Simulation summary

When the aqueous-phase TS2 for Ti-O bond dissociation of the Ti silicate cluster Ti(OH)3-OSi(OH)3 by H3PO4 (3 further explicit waters, etchant at 1 mol/L, a path on which the metal first binds the new group; at this point: Ti-O forms) is calculated with ωB97M-V/SMD//B3LYP-D4, the Ti-O Wiberg bond order (bond to the leaving group) is 1.02, the IAO atomic charge at the Ti centre is 1.53 e, the IAO charge q(O) of the leaving atom is -0.84 e and the Wiberg bond index (WBI) for the incipient Ti–O bond is 0.04. When Ru [Fm-3m] (under a constant hydrostatic pressure of 4 GPa) is calculated with PBEsol, the cell parameter a is 3.755 Å. We ran rev-vdW-DF2 on SiH3Cl adsorbed on the Si-terminated NbSi2(10-12) surface pre-covered by 16.3 F nm⁻² (lateral cell area: 1.53 nm²) (remark: the surface itself rearranges; an adsorbed state may be short-lived; it may split as it lands; the layer has a lower arrangement that the search missed; may include a further rebuilding of the surface) and found that its Si–H bond distance in the adsorbate is 1.49 Å and its Si–Cl bond distance in the adsorbate is 2.08 Å. When Sn diffusion along the Σ11 (113)[1-10] symmetric tilt grain boundary in fcc Ir is calculated with PBEsol (remark: the same calculation in r2SCAN missed its lab check), the substitutional Sn energy relative to the most stable Sn site there is 0.00 eV and the energy difference between the substitutional Sn–vacancy pair on Ir sites and the most stable state of Sn there is 0.69 eV. We ran HSE06 ΔSCF on r²SCAN geometries on the metal atom (of those within 4 Å) whose 1s level changes most at an O vacancy (charge +2) in amorphous InGaZnO4 (cooled at 270 K/ps) (remark: not checked against measurements; a learned potential made the glass; without the cell's charged background, about 0.2 eV higher per unit of positive charge; some sites aren't minima in HSE06; some sites include a lasting rearrangement of the glass) and found that its In 3d core-level shift (CLS) averaged over 14 In sites and referenced to the mean In binding energy in the defect-free film is 0.45 eV, its lowest shift in In 3d core-electron binding energy (ΔCEBE) among 14 indium sites, measured from the indium mean in the defect-free film is 0.02 eV, its highest In 3d core-level shift among 14 In sites, relative to the mean In 3d binding energy of the defect-free film is 0.88 eV and its In 3d ⟨ΔE_b⟩ over the 8 sites with bonds to 5 O (zero at the mean In binding energy of the film without defects) is 0.33 eV. We ran HSE06 on r²SCAN geometries on a Ga atom (with a share of the trapped electrons; neighbours O at 1.91, 1.93 and 1.95 Å; nearest metal Zn at 2.52 Å; 2.56 Å from the defect) at interstitial H (charge -1; as a hydroxyl; nearest metals Zn at 2.4 Å, Ga at 2.6 Å, Zn at 2.6 Å, Ga at 2.7 Å and Zn at 2.8 Å) in a-InGaZnO (In:Ga:Zn = 1:1:4) (remark: such values missed their lab check; a learned potential made the glass; the structure isn't a minimum in HSE06; it may ionize in a larger cell; metals trap two of the electrons, and in HSE06 such forms are almost never as stable as charge +1; includes a lasting rearrangement of the glass) and found that its C_Q (e²qQ/h) of ⁷¹Ga is -28.3 MHz and its quadrupole asymmetry parameter η is 0.45. We ran PBE0-D3(BJ)/SMD//B3LYP-D4 with no outer waters and a literature proton hydration energy on the reaction [Sr(C3H2O4)(H2O)7](aq) ⇌ [Sr(C3H2O4)(OH)(H2O)5]⁻(aq) + H2O + H⁺(aq) (ligand, in any protonation state: malonate) (remark: the same calculation in ωB97M-V/SMD missed its lab check; the method's mean absolute error on like measurements is 4.1 log units) and found that its acidity constant pK_a at 25 °C is 19.6. When the etch step *Ga + *OH + HCl(g) + H2O(g) → *Ga-Cl + H2O(g) + H2O(g) (HCl turning OH into H2O, with H2O as the proton's relay) on GaN(0001) with three OH and one H2O per four top-layer Ga atoms, one on each (A = 1.05 nm² per surface cell) is calculated with r²SCAN+rVV10 (remark: not checked against measurements; the polar slab has an unscreened field; the surface is metastable, as it has a lower form), the combined adsorption energy of the two reactant molecules before reaction (negative = exothermic) is -1.13 eV, the overall reaction energy, separated reactants to separated products is -0.58 eV, the overall reaction energy at the most favorable site found, separated reactants to separated products is -0.61 eV, the reaction energy before product desorption, relative to the separated reactants is -1.08 eV and the desorption energy (E_des) of both product molecules is 0.50 eV. We ran r2SCAN on an O atom (bonded to 3 In and 1 Zn; 3.01 Å from the defect) at an O vacancy holding two H (charge +2; as one H on metal and a hydroxyl; the missing O was bonded to 3 In; nearest metals In at 1.9 Å, In at 2.3 Å, In at 2.7 Å, Zn at 3.3 Å and Zn at 3.4 Å) in amorphous In-Zn oxide (In:Zn = 1:1) (remark: not checked against measurements; a learned potential made the glass; includes a lasting rearrangement of the glass; without the cell's charged background, about 0.2 eV higher per unit of positive charge; with the core hole its sign may differ) and found that its initial-state O 1s core-level binding energy shift relative to the O average in the defect-free film is 0.11 eV and its initial-state ΔBE(O 1s) vs. the same atom without the defect is -0.18 eV. When an O atom (neighbours Zn at 1.91 Å (which has 5 O), Zn at 1.93 Å (5 O), Zn at 1.95 Å (5 O), Ga at 2.08 Å (5 O); 3.65 Å from the defect) at an O vacancy holding one H (charge +1; as H on metal; the missing O was bonded to 2 In and 2 Zn; nearest metals Zn at 2.0 Å, In at 2.1 Å, In at 2.1 Å, Ga at 3.7 Å and Ga at 3.7 Å) in amorphous In-Ga-Zn oxide (In:Ga:Zn = 5:1:6) is calculated with r2SCAN (remark: not checked against measurements; a learned potential made the glass; includes a lasting rearrangement of the glass; without the cell's charged background, about 0.2 eV higher per unit of positive charge; with the core hole its sign may differ), the initial-state O 1s core-level binding energy shift relative to the O average in the defect-free film is -0.58 eV and the initial-state ΔBE(O 1s) vs. the same atom without the defect is -0.33 eV. We ran rev-vdW-DF2 on the band of the bend of CH bonded to two C and Hf (the 5th highest in wavenumber of 6 such; 2 modes per cell) at the reacting site before the step O-Hf(C5H5)(NMe2)(OH)* + H2O → O-Hf(C5H5)(OH)2* + HNMe2 (earlier: HfCp(NMe2)3 binds at O-H and loses NMe2 as HNMe2, then H2O replaces the grafted group's NMe2 with OH, releasing HNMe2) on low-cristobalite SiO2(101) (single-silanol coverage: 4.9 nm⁻²) (A_cell = 1.6 nm²) (remark: such values missed their lab check in r2SCAN+rVV10) and found that its ω_harm (intensity-weighted mean) is 891 cm-1. When CH3CCHC adsorbed on Rh(100) is calculated with RPBE//rev-vdW-DF2 (remark: the same calculation in rev-vdW-DF2 missed its lab check), the formation energy relative to CH4(g) and H2(g) is 4.80 eV.